Calculated properties

compound & method & remark & reaction enthalpy at 298 K [kJ/mol] \\
\hline
homogeneous gas reaction in which RhCl(CO) oxidatively adds H2S to afford RhH(SH)Cl(CO) & CCSD(T)//ωB97X-D3(BJ) & the same calculation in ωB97M-V missed its lab check on transition metals' reaction enthalpies & -120.0 \\
gas-phase abstraction reaction of HfCl4 with GeH3 to give HfCl3 and GeH3Cl & PW6B95-D3(BJ)//ωB97X-D3(BJ) & the same calculation in ωB97M-V missed its lab check on transition metals' reaction enthalpies; strong spin-orbit coupling is left out & 89.7 \\
homogeneous gas reaction in which RuCl2(CO)2 oxidatively adds H2O to afford RuH(OH)Cl2(CO)2 & r2SCAN-D4//ωB97X-D3(BJ) & the same calculation in ωB97M-V missed its lab check on transition metals' reaction enthalpies & 78.0 \\
gas-phase ligand exchange between TiF4 and Ga(CH3)3 to form Ti(CH3)F3 and Ga(CH3)2F & PW6B95-D3(BJ)//ωB97X-D3(BJ) & not checked against measurements & 52.0 \\